Computed values

We ran PBE+D3(BJ) on a sheet of ordered W0.5Mo0.5S0.5Te1.5 [Cm] (layer count 1) and found that its cleavage energy is 0.57 J/m².
We ran PET-MAD-S 1.6+D3(BJ) (machine-learned potential) on a sheet of ordered WS1.5Se0.5 [P21/m] (layer count 1) and found that its cleavage energy is 0.46 J/m².